Calculations on AlTa₃C₂ in P6₃/mmc (under uniaxial strain of +1.5% in the [11̄00] direction, other dimensions fixed) with r²SCAN (remark: without LO-TO splitting) yield a highest optical phonon frequency at Γ of 686 cm⁻¹.